Computed values

Crystal, Symmetry, Case, Method, Largest eigenvalue of the on-site force-constant matrix (all other atoms held fixed) [eV/Å²], "on-site IFC (intermediate axis, other atoms fixed) [eV/Å²]", on-site force constant along the softest direction (all other atoms fixed) [eV/Å²]
diamond cubic elemental silicon, Fd3̄m, "pair made of substitutional boron and an oxygen interstitial defect, charge -1, C1 but nearly Cs symmetry, atom: the defect's O, with 2 Si as neighbours", r²SCAN, 63.6, 1.42, 0.91